Within HSE06 at r2SCAN's lattice, a defect pair of an O monovacancy and a B-on-Si substitution in hafnon (hafnium orthosilicate) (charge 0, Cs symmetry) is found to have a mean B–O distance (defect B to 3 O neighbours) of 1.391 angstrom.